crystal & space group & case & theory & remark & result \\
\hline
the reactant complex of the gas-phase reaction MoOCl4 + Si(OOH)(OSiH3)3 → MoO(OOSi(OSiH3)3)Cl3 + HCl & - & singlet; second reactant: a molecular model of a hydroperoxide; surface modeled: silica & ωB97M-V//ωB97X-D3(BJ) & not checked against measurements & enthalpy at 298 K relative to the separated reactants -58.2 kJ/mol \\
tetragonal Ta$_2$Si & I4/mcm, no. 140 & off-stoichiometric, +0.2 at.% Ta & RPBE + dilute-defect thermodynamics & the same calculation in r2SCAN missed its lab check on diffusion in compounds & effective activation energy at 300 °C of diffusion by the Si vacancy, formation plus migration (along c) 1.76 eV; effective activation energy at 300 °C of diffusion by the Ta vacancy, formation plus migration (along c) 6.29 eV; effective activation energy at 300 °C of diffusion by the Ta antisite-vacancy pair, formation plus migration (along c) 2.21 eV; effective activation energy at 300 °C of diffusion by the divacancy, formation plus migration (along c) 4.44 eV; effective activation energy at 300 °C of diffusion by the Si interstitial, formation plus migration (along c) 7.86 eV; effective activation energy at 300 °C of diffusion by the Ta interstitial, formation plus migration (along c) 7.44 eV \\
the gas-phase reaction Cu(acac)(PF3) → Cu(acac) + PF3 & - & acac: acetylacetonato & PBE0-D3(BJ) & this method missed its lab check & bond dissociation enthalpy at 298 K 141.9 kJ/mol; reaction entropy at 298 K and 1 bar 148 J/(mol K) \\
reaction [SbF(OH)$_5$]⁻(aq) ⇌ [SbOF(OH)$_4$]²⁻(aq) + H⁺(aq) & - & - & PBE0-D3(BJ)/SMD//B3LYP-D4 with no outer waters and a literature proton hydration energy & the same calculation in ωB97M-V/SMD missed its lab check; the method's mean absolute error on like measurements is 4.1 log units & pKa at 25 °C 22.6 \\
tetragonal LaRu$_2$Ge$_2$ & I4/mmm, no. 139 & at the r2SCAN equilibrium geometry & r2SCAN + Boltzmann transport with a constant mean free path & this method missed its lab check; so anisotropic that a polycrystal's value can lie far from the mean & ordinary weak-field Hall coefficient at 295 K (negative if electron-like) (field along a) 2.61 ×10⁻¹⁰ m³/C; ordinary weak-field Hall coefficient at 295 K (negative if electron-like) (field along c) 2.90 ×10⁻¹⁰ m³/C; ordinary weak-field Hall coefficient at 295 K (negative if electron-like) (averaged over directions) 2.71 ×10⁻¹⁰ m³/C \\
gas-phase dissociative electron attachment e⁻ + Sb(vinyl)2 → Sb(vinyl) + C2H3⁻ & - & - & B2GP-PLYP-D3(BJ)//ωB97X-D3(BJ) & not checked against measurements & thermochemical threshold energy at 0 K 2.10 eV \\
(001) face of bare monoclinic HfO$_2$ & - & ordered monolayer of the amine C10H6F17N (R-NH2 → RNH2*, R = 1H,1H,2H,2H-perfluorodecyl), 3.79 molecules/nm², 1 per cell & rev-vdW-DF2 & - & number of gauche bonds in the tails 1 per cell; mean number of bonds to the surface 1 per molecule; bond length from the molecule's N to the surface's Hf 2.34 Å \\
Mo(NH)F$_4$* → Mo(HF)NF$_3$* on the Mo/N-terminated β-Mo$_2$N(001) surface & - & - & harmonic transition-state theory on optB88-vdW//rev-vdW-DF2 & the same calculation in rev-vdW-DF2 missed its lab check on barriers & log10 of the forward rate constant in s⁻¹ (200 °C) 1.3; log10 of the forward rate constant in s⁻¹ (300 °C) 3.3; log10 of the forward rate constant in s⁻¹ (400 °C) 4.8; log10 of the backward rate constant in s⁻¹ (300 °C) 12.2 \\
clean (100) surface of TiN & - & WCl5 adsorbed on a full inhibitor layer of acetylacetone (enol) (bound by Hacac → C5H7O2* + ½ H2; 3.4 per nm²), less one molecule per cell,, lateral cell area 1.78 nm², under 10 Pa of gas & transition-state theory on r2SCAN+rVV10 & not checked against measurements; with estimated vibrations & log10 of the equilibrium fractional coverage by the intact molecule, ignoring reactions (400 °C) 0.0 \\
L12 TaRh$_3$ & - & J ⟂ [10-1] within the (111) surface plane, single crystal, Fuchs-Sondheimer-type diffuse surfaces with p = 0 & r2SCAN + a Boltzmann size-effect model & not checked against measurements; its bulk resistivity comes from a calculation that missed its lab check & thin-film resistivity at 295 K (5 nm thick) 18.3 μΩ cm; thin-film resistivity at 295 K (10 nm thick) 13.6 μΩ cm; thin-film resistivity at 295 K (20 nm thick) 11.0 μΩ cm \\
bare noncrystalline Al$_2$O$_3$ & - & inhibitor layer of aniline (bound by aniline → C6H6N* + H*), supercell area 1.11 nm², surface density 0.9 molecules per nm² & r2SCAN+rVV10 & one patch of a glass that a learned potential made & fraction of the surface covered by the molecules' van der Waals spheres 0.25; diameter of the widest opening 8.0 Å; mean height of the molecules' top atoms above the surface 5.8 Å \\
gaseous GaMe2(OAc)⁺ & - & doublet, cation of: (acetato)dimethylgallium & ωB97X-D3(BJ) & - & O-Ga-O angle 68 degrees \\